{"formula": "monoclinic LaYNi2Te5", "sg": "C2, #5", "xc": "r2SCAN+rVV10", "volume [Å3/atom]": 26}
{"formula": "Rb3Ag3Bi2", "sg": "R-3m", "xc": "r2SCAN", "volume [Å3/atom]": 35}
{"formula": "orthorhombic Sr2YAlO5", "sg": "Pbcm, #57", "xc": "r2SCAN+rVV10", "volume [Å3/atom]": 13}
{"formula": "Ca2HfNb4O9", "sg": "P4/mmm", "xc": "r2SCAN", "volume [Å3/atom]": 13}
{"formula": "triclinic La5Cu4GaAl15", "sg": "P1, #1", "xc": "r2SCAN", "volume [Å3/atom]": 20}
{"formula": "cubic Nb4Mn8Sn3Ge", "sg": "Pm-3m, #221", "xc": "r2SCAN", "volume [Å3/atom]": 16}
{"formula": "Co3Ga2", "sg": "I4/mmm", "xc": "r2SCAN", "volume [Å3/atom]": 12}
{"formula": "tetragonal ReCoCu2AuGe", "sg": "P4/nmm, #129", "xc": "r2SCAN", "volume [Å3/atom]": 13}